{"formula": "CoPdGeSi", "sg": "P21, no. 4", "xc": "DFT (PBE)", "cell volume per atom [A^3/atom]": 13.9}
{"formula": "ScInAl4N6", "sg": "Cm", "case": "-1.5% biaxial strain in the (010) plane", "xc": "PET-MAD-S 1.6 (machine-learned potential)", "energy difference ΔE with respect to the unstrained lattice [meV per atom]": 5.281, "average in-plane stress (σxx + σyy)/2 (tensile > 0) [GPa]": -4.767}
{"formula": "Ti3GaN4", "sg": "Pm-3m, no. 221", "xc": "GFN1-xTB (tight binding)", "frequency of the lowest Γ-point optical mode (negative values denote imaginary frequencies) [cm-1]": 163.2}
{"formula": "In3PAsSb", "sg": "P3m1", "xc": "DFT (PBEsol)", "remark": "doubtful", "G_VRH [GPa]": 21.43, "E_Hill [GPa]": 56.60, "elastic tensor component C11 [GPa]": 82.35, "elastic tensor component C12 [GPa]": 43.03, "elastic tensor component C13 [GPa]": 30.64, "elastic tensor component C33 [GPa]": 100.4}
{"formula": "MoTeSe", "case": "sheet", "xc": "HSE06 hybrid DFT", "VBM depth below vacuum [eV]": 5.39}
{"formula": "ordered NiGe0.125Si0.875", "sg": "Cm, no. 8", "xc": "r2SCAN meta-GGA", "average DOS within approximately ±0.4 eV of the Fermi level [states/eV per atom]": 0.278}
{"formula": "ZrSi3O8", "sg": "P3, no. 143", "xc": "DFT (PBE)", "cell volume per atom [A^3/atom]": 19.1}
{"formula": "PbPd2O3", "sg": "Cmmm", "case": "at 4 GPa", "xc": "SCAN", "calculated electronic band gap [eV]": 0.00}
{"formula": "Nb7Co6 μ phase", "case": "+3% biaxial strain in the (0001) plane", "xc": "PET-MAD-S 1.6 (machine-learned potential)", "cell volume per atom [A^3/atom]": 14.7}
{"formula": "L12 Ag3In", "xc": "DFT (PBEsol)", "frequency of the lowest Γ-point optical mode (negative values denote imaginary frequencies) [cm-1]": 97.64}
{"formula": "HfMo2CN2", "sg": "P3m1, no. 156", "case": "at 2 GPa", "xc": "r2SCAN meta-GGA", "cell volume per atom [A^3/atom]": 12.5}
{"formula": "Sn5SiGe6", "sg": "P31m", "case": "-1% biaxial strain in the (0001) plane", "xc": "GFN1-xTB (tight binding)", "energy difference ΔE with respect to the unstrained lattice [meV per atom]": 1.874, "average in-plane stress (σxx + σyy)/2 (tensile > 0) [GPa]": -1.089}
{"formula": "Ti2V2Ru3Co5", "sg": "P63/mmc", "xc": "DFT (PBE)", "length of lattice vector a [Å]": 4.934, "lattice constant c [Å]": 15.16}
{"formula": "Zn2SSe", "sg": "R3m", "case": "+1.2% uniaxial strain along [0001]", "xc": "DFT (PBEsol)", "remark": "without LO-TO splitting", "highest Γ-point phonon frequency [cm-1]": 295}
{"formula": "ordered Ga0.5Al0.5As", "sg": "Ima2, no. 46", "xc": "PBE0@PBE", "calculated electronic band gap [eV]": 2.39}
{"formula": "gold dioxide", "sg": "Fmmm, no. 69", "case": "+3% biaxial strain in the (001) plane", "xc": "r2SCAN+rVV10", "longest O–X distance (X = first-shell neighbor) [Å]": 1.975, "strain perpendicular to the (001) plane [%]": -3.166}